First-principles data

Crystal  Space group  expt.  Theory  Heat of formation [eV atom⁻¹]
delafossite CuFeO2  R-3m  formation enthalpy -122.5 kcal/mol, or -1.328 eV/atom (298 K)  RPA@r2SCAN  -1.25
CuPd3Sb6Sn2  R-3  -  PBEsol  -0.24